| Compound | Case | Method | Result |
|---|---|---|---|
| the transition state of the gas-phase addition Nb((CH3)3CN)(N(CH3)2)3 + N2H4 → Nb((CH3)3CNH)(N(CH3)2)3(NH2NH) | singlet path | ωB97X-D3(BJ) | absolute frequency of the imaginary mode 1538 cm^-1; r(Nb–H) for the extra bond linking the two reactants 2.13 Å; Mayer bond index of the additional Nb–H bond joining the two reactants 0.17; total Hirshfeld charge of the reactant 1 fragment 0.16 e |
| transition state of the gas-phase ligand exchange Nb((CH3)3CN)(N(CH3)2)3 + SiH2I2 → Nb((CH3)3CN)(N(CH3)2)2I + SiH2IN(CH3)2 | singlet path, step 2 of 2 | ωB97X-D3(BJ) | absolute frequency of the imaginary mode 67 cm^-1; total Hirshfeld charge of the reactant 1 fragment 0.20 e |